Formula; Case; Theory; Remark; Minimum bond distance r_min(Rh–Rh) [Å]; Longest Rh–Rh bond length [Å]; Interatomic distance of the Rh-C bond (substrate to adsorbate) [Å]; Interatomic distance of the Rh-Co bond (substrate to adsorbate) [Å]
uncovered (111) face of rhodium; "surface Rh atom (bonded to 9 Rh, and to C and Co of the adsorbate; 0.1 Å above the adsorbate-free surface's top heavy atom) beside the adsorbed product of the step CoCp(CO)2 → Co(C5H5)(CO)* + CO*, coverage 1.01 per nm²"; r2SCAN+rVV10; the product may have lower forms; 2.63; 2.77; 2.11; 2.59